Computed values

| formula | space group | case | method | remark | result |
|---|---|---|---|---|---|
| ScHfCuGa | F-43m | neutral Sc-on-Cu antisite, 32-atom cell, from the pure elements | DFT-PBEsol | - | defect formation enthalpy ΔHf 0.88 eV |
| IrB2 | #59 | (100) slab, 6.3 Å thick layer | hybrid DFT (HSE06) | - | electronic DOS in a window of about ±0.2 eV centered on the Fermi energy 0.145 states/eV per atom |
| W5RuPt4 | #123 | - | DFT (r2SCAN) | - | volume 15.2 Å³/atom |
| Sr2TaRuO6 | #225 | Bi substituting for Ta (BiTa), substituted fraction x = 1/4 | DFT-PBEsol | doubtful: the cell isn't fully relaxed | electronic DOS in a window of about ±0.4 eV centered on the Fermi energy 0.328 states/eV per atom; spin polarisation in the vicinity of the Fermi level -53.83 %; total spin magnetic moment of the cell 5.771 μ_B; maximum local spin moment 1.131 μ_B |
| LiFeTi2O6 | R3 | neutral O vacancy (site 2 of 2), 40-atom cell, from the pure elements | DFT-PBEsol | not the ground state | defect formation enthalpy ΔHf 3.46 eV |
| IrCo | - | (010) thin film, ~8 Å thick ({0001} of the parent hexagonal lattice), outermost Co replaced by Pt | hybrid DFT (HSE06) | - | net spin moment 0.76 μB/atom |
| Zr3RhCo2Ga3 | #189 | (10-10) slab, 12.0 Å thick layer | DFT-PBEsol | - | electronic DOS in a window of about ±0.2 eV centered on the Fermi energy 0.724 states/eV per atom |
| AgBi2Se3Cl | #11 | I substituting for Cl (ICl), substituted fraction x = 1/4 | DFT (r2SCAN) | - | substitution energy E_sub 0.95 eV |
| RbK3Cl8 | #1 | - | HSEsol | - | theoretical bandgap 3.75 eV |
| Mn8Co3NiAl4 | P-43m | - | DFT-PBEsol | doubtful | volume 11.3 Å³/atom |
| IrCu2Al4 | Cmmm | neutral Ir vacancy, 28-atom cell | vdW-DF2 | - | electronic DOS in a window of about ±0.4 eV centered on the Fermi energy 0.234 states/eV per atom |
| half-Heusler MgNiSb | F-43m | - | optB88-vdW | - | electronic DOS in a window of about ±0.4 eV centered on the Fermi energy 0.493 states/eV per atom |
| RbTaP2O8 | #12 | - | DFT (r2SCAN) | - | cell parameter a 8.643 Å; cell parameter along the b axis 5.240 Å; lattice constant c 8.414 Å |
| TiNbMoCo | #216 | - | DFT (LDA) | - | electronic DOS in a window of about ±0.4 eV centered on the Fermi energy 0.736 states/eV per atom |
| SiP | #160 | two-dimensional structure, 1 monolayer | HSE06+D3 | - | average nearest-neighbor distance 2.254 Å; vertical distance between the top and bottom atoms 4.359 Å; cell parameter a 3.499 Å |
| Ti2InN MAX phase | - | Ba substituting for Ti (BaTi), substituted fraction x = 1/16 | DFT-PBEsol | - | electronic DOS in a window of about ±0.4 eV centered on the Fermi energy 0.570 states/eV per atom |